Task: estimate the r2SCAN+rVV10//rev-vdW-DF2 result for the reaction MoCp(CO)* → Mo(Cp)* + CO* on Mo(321) (remark: this method puts whole depositions too far uphill).
Answer: reaction energy with each species adsorbed separately 0.53 eV